DFT results

* ordered Cd0.75Zn0.25S [P-43m, cubic]: PBEsol maximum phonon frequency at Γ (simulation cell) 298.1 cm-1
* Cs2KRbTe2 [P-4m2, tetragonal]: r²SCAN maximum phonon frequency at Γ (simulation cell) 91.06 cm-1, enthalpy of mixing ΔH_mix from the F-43m end members CsRbTe and CsKTe 0.434 meV atom⁻¹
* Sr2LuBiO6 [Fm-3m, cubic]: SevenNet-l3i5+D3(BJ) (machine-learned potential) maximum phonon frequency at Γ (simulation cell) 780.4 cm-1
* Na2AcYTe2S2 [P2/m, monoclinic]: r²SCAN maximum phonon frequency at Γ (simulation cell) 232.7 cm-1
* stannite Cu2ZnGeSe4: r²SCAN maximum phonon frequency at Γ (simulation cell) 276.6 cm-1
* Ca2MgTe3 [Immm, orthorhombic]: r²SCAN maximum phonon frequency at Γ (simulation cell) 240.0 cm-1
* ZrMn2Co2Cu [Imm2]: SevenNet-l3i5 (machine-learned potential) (remark: not the ground state) maximum phonon frequency at Γ (simulation cell) 336.8 cm-1, enthalpy of mixing ΔH_mix from the F-43m end members ZrCo4Cu and ZrMn4Cu 3.850 meV atom⁻¹
* ReAl5 [Amm2, orthorhombic]: PET-OMat-S (machine-learned potential) maximum phonon frequency at Γ (simulation cell) 392.6 cm-1